First-principles data

## Sc2AsTe [#194]
r²SCAN results
density: 5.32 g/cm³
energy above competing phases: -25 meV/atom
cohesive energy: 4.85 eV/atom
states at Fermi level: 0.54 per eV per atom

## IrZrLa [#129]
r²SCAN results
energy of formation: -0.76 eV per atom